1. Zr4CO (Pnc2), neutral C vacancy, 24-atom cell: HSE06 D(E) averaged from about 0.4 eV below to about 0.4 eV above E_F 0.477 states/eV per atom
2. Zr-Pt-Ag compound Zr4PtAg (#123), Ni substitutional on Pt, sublattice concentration 1/4: HSE06 D(E) averaged from about 0.4 eV below to about 0.4 eV above E_F 0.467 states/eV per atom
3. calcium gold silicide (Ca4Au5Si3) (#8), Sn substitutional on Si (site 3 of 3), sublattice concentration 1/9: HSE06 D(E) averaged from about 0.4 eV below to about 0.4 eV above E_F 0.251 states/eV per atom
4. Mg7Au (Fm-3m): rev-vdW-DF2 (remark: doubtful) D(E) averaged from about 0.4 eV below to about 0.4 eV above E_F 0.449 states/eV per atom
5. La-Ru-Pd-Al compound LaRuPd2Al4 (#166): r2SCAN D(E) averaged from about 0.4 eV below to about 0.4 eV above E_F 0.392 states/eV per atom
6. strontium magnesium zinc germanide (SrMgZnGe2) (#119): PBEsol D(E) averaged from about 0.4 eV below to about 0.4 eV above E_F 0.331 states/eV per atom
7. Mg-Sc-Cu compound MgSc4Cu5 (#123), neutral vacancy on the Mg sublattice, supercell size: 40 atoms: SCAN+rVV10 D(E) averaged from about 0.4 eV below to about 0.4 eV above E_F 0.667 states/eV per atom
8. Ba5Ga5Si (P-6m2), neutral Ga vacancy (4-fold site), 33-atom cell: PBEsol D(E) averaged from about 0.4 eV below to about 0.4 eV above E_F 0.466 states/eV per atom
9. Hf-Cu-Al compound HfCuAl5 (#123), Mn substitutional on Cu, sublattice concentration 1/4: vdW-DF2 D(E) averaged from about 0.4 eV below to about 0.4 eV above E_F 0.358 states/eV per atom
10. vanadium molybdenum nitride (V3Mo5N8) (#187), Ti substitutional on vanadium (site 1 of 2), dopant: Ti, 16.7%: r2SCAN (remark: doubtful: the cells may be in different spin or electronic states, so their differences needn't come from the stated change) D(E) averaged from about 0.4 eV below to about 0.4 eV above E_F 0.415 states/eV per atom
11. rock-salt AsIn, Br substitutional on As, sublattice concentration 1/16: HSE06 (remark: doubtful) D(E) averaged from about 0.4 eV below to about 0.4 eV above E_F 0.418 states/eV per atom
12. strontium calcium lanthanum telluride (Sr2Ca3LaTe6) (#12), neutral vacancy on the Te sublattice (next to 3 Ca and 3 Sr), supercell size: 36 atoms: PBEsol D(E) averaged from about 0.4 eV below to about 0.4 eV above E_F 0.335 states/eV per atom